When HfMn2Ni9 (P4/mmm) (-1.5% uniaxial strain along [100]) is calculated with PET-OMat-S (machine-learned potential), the energy relative to the unstrained structure is 1.261 meV/atom and the uniaxial stress σ (positive in tension) is -2.237 GPa.
We ran r2SCAN+D3(BJ) on C6H14AuN4O12 (P-1) and found that its heat of formation is -0.79 eV/atom.